Calculated properties

Si, Ga(Si)-V(Si) pair, charge 0, spin 1/2, about Cs symmetry, nucleus: Si with 3 Si at 2.34 to 2.35 Å, with the most spin | DD-PBE0 on HSE06 geometries (remark: the isotropic part lacks core polarization) | Si-29 contact hyperfine constant: -269 MHz | anisotropic part b of the silicon-29 hyperfine interaction (where A∥ = a + 2b): -49.6 MHz